Calculated properties

When Pt_Pd in Ag5Au3PdSn3 (space group P3m1, No. 156) (1 out of 4) is calculated with r2SCAN+SOC (remark: doubtful: it includes the strain energy of another functional's geometry), the substitution energy is 0.23 eV. We ran rev-vdW-DF2 on Ti_V (next to 3 Ge and 7 Si) in Ge3Mo2Si5V2 (space group Amm2, No. 38) (1 out of 6) (remark: doubtful: it includes the strain energy of another functional's geometry) and found that its substitution energy is -0.22 eV. When Bi_Cd in CdI4Pb (space group C2/m, No. 12) (1 out of 6) is calculated with DFT-LDA (remark: doubtful: it includes the strain energy of another functional's geometry), the substitution energy is 1.43 eV. When Sn_Ge in Ge3Hf3Ti2 (space group P63/mcm, No. 193) (1 out of 12) is calculated with vdW-DF2, the substitution energy is 1.13 eV.